| compound | space group | theory | unit cell dimension a [Å] | density ρ [g/cc] | nearest-neighbor distance averaged over all atoms [Å] | mean interatomic distance between palladium and its 12 nearest neighbouring atoms [Å] | experimental value |
|---|---|---|---|---|---|---|---|
| Pd (palladium) | Fm-3m | PBEsol | 3.880 | 12.10 | 2.744 | 2.744 | a = 3.88 Å, density 12 g/cm³ (near STP) |